{"compound": "gaseous Hf(NMe2)2(OEt)", "system": "name: bis(dimethylamido)(ethoxo)hafnium", "method": "ωB97M-V//ωB97X-D3(BJ)", "E(cation//cation) − E(cation//neutral) [eV]": -0.27, "change in anion energy upon geometry optimization from the neutral structure [eV]": -0.05}
{"compound": "gaseous ZrCl4(C2H4)", "system": "name: tetrachloro(ethylene)zirconium", "method": "ωB97M-V//ωB97X-D3(BJ)", "remark": "DFT may falsely share the charge between the ion's pieces", "negative of the cation's reorganisation energy from the neutral geometry (cation fragments into a loose complex) [eV]": -1.04}
{"compound": "gaseous TaO(OH)2", "system": "name: dihydroxooxotantalum", "method": "ωB97M-V//ωB97X-D3(BJ)", "E(cation//cation) − E(cation//neutral) [eV]": -0.48, "change in anion energy upon geometry optimization from the neutral structure [eV]": -0.11}
{"compound": "gaseous XeF", "system": "name: xenon monofluoride", "method": "ωB97M-V//ωB97X-D3(BJ)", "remark": "spin-contaminated", "E(cation//cation) − E(cation//neutral) [eV]": -1.52}
{"compound": "gaseous S(OH)(OEt)", "system": "name: ethoxo(hydroxo)sulfur", "method": "ωB97M-V//ωB97X-D3(BJ)", "E(cation//cation) − E(cation//neutral) [eV]": -0.61}
{"compound": "gaseous YMe2(OH)", "system": "name: hydroxodimethylyttrium", "method": "ωB97M-V//ωB97X-D3(BJ)", "E(cation//cation) − E(cation//neutral) [eV]": -0.69, "change in anion energy upon geometry optimization from the neutral structure [eV]": -0.18}
{"compound": "gaseous RuH2Cl2", "system": "name: dichlorodihydridoruthenium", "method": "ωB97M-V//ωB97X-D3(BJ)", "energy change of the cation on relaxation from the neutral geometry (with rearrangement) [eV]": -1.17, "change in anion energy upon geometry optimization from the neutral structure [eV]": -0.30}
{"compound": "gaseous Ru(C4H6)(CO)2", "system": "name: (butadiene)dicarbonylruthenium", "method": "ωB97M-V//ωB97X-D3(BJ)", "E(cation//cation) − E(cation//neutral) [eV]": -1.11, "change in anion energy upon geometry optimization from the neutral structure [eV]": -0.23}
{"compound": "gaseous IrH(CO)4", "system": "name: tetracarbonylhydridoiridium", "method": "ωB97M-V//ωB97X-D3(BJ)", "E(cation//cation) − E(cation//neutral) [eV]": -1.07}
{"compound": "gaseous Co(SiH3)(CO)3", "system": "name: tricarbonyl(silyl)cobalt", "method": "ωB97M-V//ωB97X-D3(BJ)", "E(cation//cation) − E(cation//neutral) [eV]": -0.79, "change in anion energy upon geometry optimization from the neutral structure [eV]": -1.20}
{"compound": "gaseous HfMe2", "system": "name: dimethylhafnium", "method": "ωB97M-V//ωB97X-D3(BJ)", "remark": "the spin-orbit correction may lower a closed shell slightly too much", "E(cation//cation) − E(cation//neutral) [eV]": -0.24, "change in anion energy upon geometry optimization from the neutral structure [eV]": -0.04}
{"compound": "gaseous GaF3", "system": "name: gallium trifluoride", "method": "ωB97M-V//ωB97X-D3(BJ)", "E(cation//cation) − E(cation//neutral) [eV]": -1.09, "change in anion energy upon geometry optimization from the neutral structure [eV]": -1.19}
{"compound": "gaseous SiCl(OH)3", "system": "name: chlorotrihydroxysilane", "method": "ωB97M-V//ωB97X-D3(BJ)", "E(cation//cation) − E(cation//neutral) [eV]": -0.79}
{"compound": "gaseous GaCl(NMe2)", "system": "name: chloro(dimethylamido)gallium", "method": "ωB97M-V//ωB97X-D3(BJ)", "E(cation//cation) − E(cation//neutral) [eV]": -1.26, "change in anion energy upon geometry optimization from the neutral structure [eV]": -0.62}
{"compound": "gaseous Ir(allyl)(CO)2", "system": "name: (allyl)dicarbonyliridium", "method": "ωB97M-V//ωB97X-D3(BJ)", "E(cation//cation) − E(cation//neutral) [eV]": -0.20, "change in anion energy upon geometry optimization from the neutral structure [eV]": -0.21}
{"compound": "gaseous IrCp(NH3)", "system": "name: ammine(cyclopentadienyl)iridium", "method": "ωB97M-V//ωB97X-D3(BJ)", "E(cation//cation) − E(cation//neutral) [eV]": -0.23}